Computed values

Within DFT-r2SCAN, Ba3UO6 (space group P21/c, No. 14) is found to have a volume per atom of 18.5 Å³ per atom.

Within r2SCAN+rVV10, Cs2Rb3NaCl6 (space group C2/m) is found to have a mean atoms-in-molecules (AIM) basin volume for Cs of 38.3 Å^3, a mean atoms-in-molecules (AIM) basin volume for Rb of 29.2 Å^3, a mean atoms-in-molecules (AIM) basin volume for Na of 10.9 Å^3 and a mean atoms-in-molecules (AIM) basin volume for Cl of 39.6 Å^3.

NaRhCl4 (space group C2/c, No. 15) was studied in DFT-HSE06, where its calculated minimum direct energy gap equals 3.43 eV and its calculated band gap including spin-orbit coupling equals 3.32 eV.

Mg5Te4Se (space group P3m1, No. 156) was studied in r2SCAN+rVV10, where its CBM effective mass equals 0.38 mₑ.

Within DFT-HSE06, VCrAs4 (space group Cm, No. 8) is found to have a calculated bandgap energy of 0.00 eV.

ZnFeAlO4 (space group Imma, No. 74) was studied in r2SCAN+U, where its electron density-of-states effective mass equals 4.7 mₑ, its effective density of states in the conduction band at 300 K equals 2.5e+20 cm^-3, its gap to the next-higher conduction band in the same spin channel equals 0.34 eV, its effective mass of holes equals 2.3 mₑ, its hole DOS effective mass equals 6.1 mₑ and its effective density of states in the valence band at 300 K equals 3.8e+20 cm^-3.

Hf2RuAu6 (space group C2/m, No. 12) was studied in DFT-r2SCAN, where its unscreened plasma energy of the conduction electrons equals 3.89 eV, its minimum unscreened ħω_p over polarizations equals 3.41 eV, its lowest volume plasmon energy E_p equals 11.81 eV, its solar absorptance of an opaque sample equals 45 %, its T_lum (film thickness 10 nm) equals 20 % and its hyperbolic spectral bandwidth Δ(ħω) equals 0.00 eV.

Sr2CaMoN4 (space group Pmn21, No. 31) was studied in DFT-r2SCAN, where its electron density-of-states effective mass equals 3.5 mₑ, its effective density of states in the conduction band at 300 K equals 1.6e+20 cm^-3, its ΔE to next CB equals 0.10 eV, its effective mass of holes equals 2.0 mₑ, its hole DOS effective mass equals 2.0 mₑ and its effective density of states in the valence band at 300 K equals 6.9e+19 cm^-3.

Within DFT-r2SCAN, Mg6Cu6Zn (space group P6/mmm) is found to have an interband contribution to ε_2 at 3 eV of 5.0 and an interband contribution to ε_2 at 5 eV of 3.3.

Within r2SCAN+rVV10, CaPb3Br8 (space group R-3m, No. 166) is found to have a hole effective mass in the ab plane of 1.5 mₑ and a c-axis hole effective mass of 11 mₑ.

LiPb2US5 (space group Cmc21, No. 36) was studied in r2SCAN+rVV10, where its spacing between the uppermost valence band and the next one of like spin equals 0.04 eV.

Cu9Zn2Ga (space group P4/mmm, No. 123) was studied in DFT-r2SCAN, where its bare plasma frequency ω_pl equals 8.32 eV, its Fermi velocity v_F (rms) equals 10.6 ×10⁵ m/s, its product of resistivity and mean free path equals 7.69 ×10⁻¹⁶ Ω m², its ħω_p,min equals 8.18 eV, its highest plasma frequency ω_p in any direction equals 8.39 eV and its ρλ product along the best axis equals 7.44 ×10⁻¹⁶ Ω m².

CaRuO4F (space group C2/m, No. 12) was studied in DFT-r2SCAN, where its slope of E_g versus pressure equals 17.3 meV/GPa, its calculated volumetric deformation potential of the energy gap equals -0.51 eV, its calculated volume deformation potential of the minimum direct band gap equals -0.34 eV, its logarithmic volume derivative of the magnetic moment equals 0.06 and its B equals 29.7 GPa.

LaSnOTe2 (space group P4/nmm, No. 129) was studied in r2SCAN+rVV10, where its g(E_F) equals 0.19 per eV per atom.

Within DFT-r2SCAN, Sr2Mg3Zn2 (space group C2/m, No. 12) is found to have a lightness in the CIE L*a*b* color space of 86, a CIELAB a* of 1, a b* of 3 and a CIELAB chroma C* of 3.

Within DFT-r2SCAN, ZrPt2Zn3 (space group P6/mmm, No. 191) is found to have a hyperbolic spectral bandwidth Δ(ħω) of 0.00 eV and a mean imaginary dielectric constant ε₂ due to interband transitions at wavelengths of 800 to 2500 nm of 23.

Within DFT-r2SCAN, Ag2Au2Ge (space group C2/m) is found to have a mean imaginary dielectric constant ε₂ due to interband transitions at wavelengths of 800 to 2500 nm of 51.

CoIrPt2 (space group R3m) was studied in DFT-r2SCAN, where its d_NN(Co–Ir) equals 2.55 Å, its d_NN(Co–Pt) equals 2.61 Å and its nearest-neighbour spacing d(Pt–Pt) equals 2.71 Å.

Within DFT-r2SCAN, TaMo6 (space group R-3, No. 148) is found to have a g(E_F) of 0.49 per eV per atom.

Within DFT-r2SCAN, La2FeCuC (space group P4/mmm) is found to have a σ_abs/V for a small spherical nanoparticle in water at λ = 400–700 nm of 19 μm²/μm³ and a σ_abs/V for a small spherical nanoparticle in water at λ = 700–1350 nm of 7.0 μm²/μm³.

Within r2SCAN+rVV10, Rb3AsS3 (space group P213) is found to have a volume per atom of 32.4 Å³ per atom.

PuCl2F2 (space group Cmmm) was studied in r2SCAN+rVV10, where its F 2p PDOS per atom integrated over occupied states equals 5.3 and its centroid of the occupied F 2p PDOS (E_VBM = 0) equals -3.85 eV.

Sc4ZnGeC2 (space group P-6m2, No. 187) was studied in DFT-r2SCAN, where its real permittivity ε′ at 633 nm equals -0.53 and its Im(ε) at 633 nm equals 16.

Within DFT-r2SCAN, Ca2PdF6 (space group P42/mnm, No. 136) is found to have a mean atoms-in-molecules (AIM) basin volume for Ca of 11.9 Å^3, a mean atoms-in-molecules (AIM) basin volume for Pd of 15.5 Å^3 and a mean atoms-in-molecules (AIM) basin volume for F of 16.4 Å^3.

NpB12H12 (space group P1, No. 1) was studied in DFT-r2SCAN, where its CBM effective mass equals 32.00 mₑ.

ScZr7 (space group Fm-3m) was studied in DFT-r2SCAN, where its lightness in the CIE L*a*b* color space equals 79, its CIELAB a* equals 1, its b* equals 5 and its CIELAB chroma C* equals 5.

Ca2IrSn2 (space group C2/m, No. 12) was studied in DFT-r2SCAN, where its interband contribution to ε_2 at 0.5 eV equals 34, its interband contribution to ε_2 at 0.75 eV equals 23, its interband contribution to ε_2 at 1 eV equals 20, its interband contribution to ε_2 at 1.25 eV equals 15, its interband contribution to ε_2 at 1.5 eV equals 14 and its interband contribution to ε_2 at 2 eV equals 12.

Within DFT-r2SCAN, TaNbFe2B2 (space group Amm2, No. 38) is found to have a logarithmic volume derivative of the magnetic moment of 1.11 and a B of 231 GPa.

Within DFT-r2SCAN, W2MoB (space group Cmcm, No. 63) is found to have a calculated band gap including spin-orbit coupling of 0.00 eV.

Ba2HgAsP (space group Cmc21, No. 36) was studied in r2SCAN+rVV10, where its energy separation between the two highest valence bands equals 0.14 eV.

Within r2SCAN+rVV10, ZnAt2 (space group P42/nmc, No. 137) is found to have an electron density-of-states effective mass of 0.16 mₑ, an effective density of states in the conduction band at 300 K of 1.5e+18 cm^-3, a ΔE to next CB of 1.42 eV, an effective mass of holes of 1.0 mₑ, a hole DOS effective mass of 4.2 mₑ and an effective density of states in the valence band at 300 K of 2.2e+20 cm^-3.

RbKMg2Bi2 (space group P4mm) was studied in r2SCAN+rVV10 shifted to the HSE06 gap, where its calculated absorption onset energy minus bandgap equals 0.12 eV, its direct absorption onset at α = 10 μm⁻¹ equals 2.23 eV, its direct contribution to the absorption coefficient at 589 nm equals 7.5 per μm and its photovoltaic efficiency limit of a 0.5 μm film from direct optical transitions equals 26.9 %.